We ran r²SCAN on a neutral vacant oxygen site (Va<sub>O</sub>) in Ti<sub>4</sub>CO<sub>5</sub> (No. 12) (O-rich) and found that its formation enthalpy is 5.45 eV.
When a neutral vacant zinc site (Va<sub>Zn</sub>) in CaZnO<sub>2</sub> (No. 62) (Zn-rich) is calculated with r²SCAN, the formation enthalpy is 4.83 eV.